Calculated properties

Ni4Cu2Zn (C2/m) / r2SCAN (remark: metallic, and in good metals electrons carry most of the heat) / B/G ratio 2.54 / compressional wave velocity 5.59 km s⁻¹ / shear-wave speed c_s 2.84 km s⁻¹ / v_m 3.18 km s⁻¹ / T_D 426 K / minimum lattice thermal conductivity κ_min 1.3 W/m-K